Simulation summary

formula & space group & functional & cell volume per atom [Å³/atom] \\
\hline
IrPt2AgO6 & R3 & r²SCAN & 11.8 \\
As$_{2}$Ge$_{2}$Mg$_{2}$PSb & C2, monoclinic & HSE & 25.4 \\